Computed values

At the MACE-MPA-0 (machine-learned potential) level, SrMg3Cu (P21/m) shows a VRH shear modulus G of 11.35 GPa, an E_VRH of 30.08 GPa, a ν_VRH of 0.325, a speed of sound (longitudinal, polycrystalline) of 3.860 km s⁻¹, a transverse sound velocity vt of the polycrystalline aggregate of 1.965 km s⁻¹ and a Debye temperature derived from elastic moduli of 223.3 K.